Simulation summary

Q: What does PBEsol give for copper containing trace tantalum at 600 °C under an applied −1.5 GPa (remark: positive pressure is hydrostatic tension)?
A: The binding energy of the solute–vacancy pair is 0.0584 eV, the solute relaxation volume (ΔV_rel) is 7.84 Å3 and the attempt frequency is 3.53 THz.

Task: estimate the PBEsol result for silver containing trace antimony at 430 °C under an applied −1.5 GPa (remark: positive pressure is hydrostatic tension).
Answer: binding energy of the solute–vacancy pair 0.231 eV, migration barrier for solute–vacancy exchange 0.525 eV and attempt frequency 2.10 THz

Q: What does our DFT code (LDA) give for Sb in Au at 115 °C and −1 GPa (remark: positive pressure is hydrostatic tension)?
A: The binding energy of the solute–vacancy pair is 0.400 eV, the migration barrier for solute–vacancy exchange is 0.533 eV, the solute relaxation volume (ΔV_rel) is 7.32 Å3 and the log10 of the solute diffusion coefficient in cm²/s is -17.04.

Q: What does PBEsol give for Sn impurity in Cu at 425 °C?
A: The binding energy of the solute–vacancy pair is 0.367 eV and the migration barrier for solute–vacancy exchange is 0.414 eV.

Task: estimate the PBEsol result for copper containing trace niobium at 535 °C under an applied −0.3 GPa (remark: positive pressure is hydrostatic tension).
Answer: binding energy of the solute–vacancy pair 0.0869 eV, solute relaxation volume (ΔV_rel) 7.94 Å3 and attempt frequency 4.64 THz

Task: estimate the DFT code (LDA) result for copper containing trace thallium at 250 °C under an applied −1.5 GPa (remark: positive pressure is hydrostatic tension).
Answer: binding energy of the solute–vacancy pair 0.492 eV, migration barrier for solute–vacancy exchange 0.320 eV, solute relaxation volume (ΔV_rel) 11.8 Å3 and log10 of the solute diffusion coefficient in cm²/s -19.42

Q: What does VASP (PBE) give for silver containing trace thallium at 620 °C under an applied −1.5 GPa (remark: positive pressure is hydrostatic tension)?
A: The binding energy of the solute–vacancy pair is 0.189 eV, the migration barrier for solute–vacancy exchange is 0.259 eV, the attempt frequency is 1.16 THz and the log10 of the solute diffusion coefficient in cm²/s is -10.01.

Task: estimate the PBEsol result for rhodium containing trace hafnium at 750 °C under an applied −0.8 GPa (remark: positive pressure is hydrostatic tension).
Answer: binding energy of the solute–vacancy pair 0.130 eV, migration barrier for solute–vacancy exchange 1.04 eV and solute relaxation volume (ΔV_rel) 5.49 Å3